Calculated properties

rhombohedral titanium gallium oxide Ti3GaO6 (R3) by optB88-vdW (remark: doubtful: it includes the strain energy of another functional's geometry) => energy relative to the composition-weighted average of Ga2O3 and Ti2O3 in their R-3c forms 69.78 meV/atom